Compound; Symmetry; Case; Method; Remark; Result
Sr5SSe4; Immm, #71; -; r²SCAN; -; hole effective mass (harmonic mean over directions) 0.487 m₀
TiCoNiAl; F-43m, #216; -; r²SCAN; doubtful; maximum site-projected spin moment 1.408 μB
Fe5In; Cmmm, #65; -; GGA-PBEsol; -; V/N 12 Å^3/atom
Nb4Au; Fmmm, #69; -2.4% uniaxial strain along [001]; GGA-PBEsol; -; V/N 17 Å^3/atom
Ti6SnBi2; P-62m; -; GGA-PBEsol; without LO-TO splitting; highest optical phonon frequency at Γ 303 cm^-1
Ti4CN; Cmmm, #65; -; HSE06; doubtful: it includes the strain energy of another functional's geometry; E_f -1.1 eV/atom
EuPt4Ag; F-43m, #216; -; r²SCAN; not the ground state; E_f -0.7 eV/atom
Rh4CuAl3; R-3m, #166; +1% uniaxial strain along [1-100], other dimensions held; r²SCAN; -; "N(E) within ~0.2 eV of E_F 0.350 states/eV per atom; E(ε) − E(0) 1.423 meV per atom; uniaxial stress (+ tensile, − compressive) 3.506 GPa"
Mo2Ge3; C2/m, #12; on the lattice of Ta2Ge3; GGA-PBEsol; -; N(E) within ~0.2 eV of E_F 0.693 states/eV per atom
Hf2Sn3S4Se6; P3m1, #156; +0.75% biaxial strain in the (0001) plane; LDA; -; theoretical minimum direct energy gap 0.941 eV
Ti6MoCu; Pmmm, #47; -; GGA-PBEsol; without LO-TO splitting; highest optical phonon frequency at Γ 272 cm^-1
CsNaBi2Ti4O12; Amm2, #38; -; MACE-MPA-0 (machine-learned potential); -; V/N 15 Å^3/atom
RbAlP; C2/m, #12; -0.8% uniaxial strain along [010]; HSE06; -; "theoretical minimum direct energy gap 1.738 eV; hole effective mass (harmonic mean over directions) 0.482 m₀; E(ε) − E(0) 0.381 meV per atom; uniaxial stress (+ tensile, − compressive) -0.579 GPa"
HfTiSn4Al6; I-42m, #121; -; GGA-PBEsol; -; N(E) within ~0.4 eV of E_F 0.380 states/eV per atom
CaCu2Zn3O6; P31m; -; GGA-PBEsol; -; V/N 12 Å^3/atom
Au3AgIn3Sb2; I-4m2, #119; -; PET-OMAD-S (machine-learned potential); -; "C44 5.01 GPa; VRH Poisson's ratio 0.455; polycrystalline longitudinal sound velocity 2.916 km s⁻¹; polycrystalline transverse sound velocity 0.836 km s⁻¹; Debye temperature derived from elastic moduli 99.21 K"
Ag4AuIn3; P2/m; on the lattice of Ag4CuIn3; r²SCAN; -; N(E) within ~0.2 eV of E_F 0.229 states/eV per atom
Nb11Ta; Cmmm, #65; at 9 GPa; r2SCAN+D3(BJ)-ATM; -; N(E) within ~0.4 eV of E_F 1.294 states/eV per atom
Sr2Au3Ag4; Fmmm, #69; +1.5% uniaxial strain along [001], other dimensions held; GGA-PBEsol; -; "N(E) within ~0.2 eV of E_F 0.335 states/eV per atom; E(ε) − E(0) 1.905 meV per atom; uniaxial stress (+ tensile, − compressive) 1.770 GPa"
Sr2NiPd; P63/mmc; -; r²SCAN; -; V/N 31 Å^3/atom
Au2SnBi; P3m1, #156; -; r²SCAN; -; V/N 24 Å^3/atom
FeIn2; Fddd; -; GGA-PBEsol; not the ground state; V/N 18 Å^3/atom
MgIn2S4; R-3m, #166; -; vdW-DF3-opt2; -; E_f -0.9 eV/atom
V5Ge; Cmmm, #65; -; SevenNet-l3i5 (machine-learned potential); -; V/N 14 Å^3/atom
BaPt2B2; I4/mmm, #139; -; PET-OMat-S (machine-learned potential); -; "C44 30.97 GPa; VRH Poisson's ratio 0.274; polycrystalline longitudinal sound velocity 4.159 km s⁻¹; polycrystalline transverse sound velocity 2.320 km s⁻¹; Debye temperature derived from elastic moduli 292.3 K"
Eu2CuAu3Sn4; C222, #21; -; PET-OMat-S (machine-learned potential); -; V/N 25 Å^3/atom
Al5GaPBi2Sb3; Cm, #8; -; SevenNet-0 (machine-learned potential); -; softest optical mode frequency at q = 0 (negative if unstable) 40.52 cm^-1
Ti5Ir; Cmmm, #65; -; GGA-PBEsol; -; "polycrystalline transverse sound velocity 2.574 km s⁻¹; Debye temperature derived from elastic moduli 345.3 K"
cubic perovskite CaVO3; -; on the lattice of SrVO3; r²SCAN; -; net magnetization 0.2 μ_B/atom
C20F18; C2, #5; -; r2SCAN+D4; -; V/N 11 Å^3/atom
SrW2O6; C2/m, #12; -; HSEsol; -; theoretical minimum direct energy gap 2.501 eV
Pt5Ni7; C222; -; EV93; -; "N(E) within ~0.4 eV of E_F 1.318 states/eV per atom; spin polarization near the Fermi level -58.41 %; maximum site-projected spin moment 0.827 μB"